First-principles data

## Co-doped m-ZrO2 (P21/c), 6.25 cat% Co, with 3.12% compensating O vacancies, stress-free, one quasi-random Zr30Co2O62 cell
LDA results
remark: not checked against measurements
shortest edge length of the pseudo-cubic unit cell: 5.096 Å
intermediate pseudocubic lattice parameter: 5.150 Å
maximum pseudocubic lattice parameter: 5.248 Å

## isolated system of one neutral silicon atom and one neutral rhenium atom, lowest electronic state found, classical scattering by the repulsive part of the potential, by centre-of-mass energy
scalar-relativistic LDA results
remark: not checked against measurements
σm at 100 eV: 3.86 Å²
σm at 300 eV: 2.40 Å²
σm at 1000 eV: 1.26 Å²
σm at 3000 eV: 0.641 Å²

## MgO (space group Fm-3m), interstitial H, in its lowest form at each charge
r²SCAN results
remark: not checked against measurements
V_rel (q = -1, EF = VBM): 11.1 Å³
relaxation volume (charge state -1, electron reservoir at the CBM): 1.3 Å³
strain derivative of the defect formation energy, dE_f/dε, for biaxial tension in the (001) plane, q = -1, EF at the VBM: -161 meV/%
first derivative of the defect formation energy with respect to tensile strain, [110] uniaxial stress, q = -1, Fermi level pinned at the top of the valence band: -76 meV/%

## Ni at an Al site of the [-111] Σ7 (321) symmetric tilt grain boundary in NiAl with the CsCl structure, substituting for Al 0.5 Å from the boundary plane, one antisite atom per 0.92 nm²
r²SCAN results
remark: not checked against measurements
segregation energy relative to a substitutional site in bulk NiAl (negative = favorable segregation): -0.34 eV

## gaseous Co(O)H, name: hydridooxocobalt
ωB97M-V//ωB97X-D3(BJ) results
H 1s contribution to the hole orbital after ionisation without geometry relaxation: 55 %
O 2p contribution to the hole orbital after ionisation without geometry relaxation: 28 %
Co 4s contribution to the hole orbital after ionisation without geometry relaxation: 13 %
r_rms (ionized orbital, vertical ionization): 1.7 Å

## a-InGaZnO (In:Ga:Zn = 2:3:1) with one O atom replaced by N, at an O site originally bonded to Ga at 1.86 Å, In at 2.05 Å, Ga at 2.23 Å
DD-PBE0 results
remark: a learned potential made the glass; not checked against measurements, and a related check on crystals missed; one site in one model; may include the glass's own relaxation
(1-/1+) level's depth below the conduction band minimum: 1.30 eV
(1-/1+) level relative to the valence band maximum: 2.45 eV

## HCl adsorbed on single-layer WS2 without a substrate, coverage 0.72 per nm², intact
r2SCAN+rVV10 results
remark: not checked against measurements
adsorbate binding energy Eb (more negative = stronger binding): -0.16 eV

## an extra F atom in amorphous Ta4N5, mean over cells, most stable site half filled in equilibrium with ideal F2 gas
PBEsol on rescaled r2SCAN geometries results
remark: not checked against measurements; a most stable site has a host atom moved to another place, and a lower one may have been missed; a learned potential made the glass
log10 of the gas pressure in bar at 25 °C: -128.9
log10 of the gas pressure in bar at 100 °C: -101.3
log10 of the gas pressure in bar at 400 °C: -52.4

## wurtzite GaN with 8.33% Ca and 8.33% Ti on the cation sublattice, stress-free, one quasi-random Ga40Ca4Ti4N48 cell
GGA-PBEsol results
remark: the same calculation in r2SCAN+rVV10 missed its lab check
in-plane optical dielectric constant (perpendicular to c): 6.30
out-of-plane optical dielectric constant (parallel to c): 6.58

## Pca2_1 ZrO2:Sn with 3.12% Sn on the cation sublattice and 3.12% uncompensated O vacancies on the O sublattice, stress-free, one quasi-random Zr31SnO62 cell, uniform polarization reversal with oxygen crossing the cation planes, through Pbcm
r2SCAN+rVV10 results
remark: this method missed its lab check; real films switch at far lower fields
intrinsic Ec from the steepest slope of the path (forward): 12.6 MV/cm
homogeneous-switching coercive field from the path's steepest slope, backward: 11.1 MV/cm

## AlN(10-10) with NH2 on every surface Al and H on every surface N, one per atom, reaction N-H* + AlMe3 → N-AlMe2* + CH4 (first ligand exchange), 0.93 nm² cell
r2SCAN+rVV10 results
remark: not checked against measurements; includes a rearrangement after desorption; other bonds change too
desorption energy of the volatile product: -0.05 eV

## RuSi (space group #221), in tension along [111], other stresses relaxed
r²SCAN results
remark: past the first instability in r2SCAN
lateral strain normal to both the tensile axis and [1-10] at 25% elongation: -6.2 %
lateral strain normal to both the tensile axis and [1-10] at 27.5% elongation: -6.7 %
lateral strain normal to both the tensile axis and [1-10] at 30% elongation: -7.2 %
lateral strain normal to both the tensile axis and [1-10] at 32.5% elongation: -7.7 %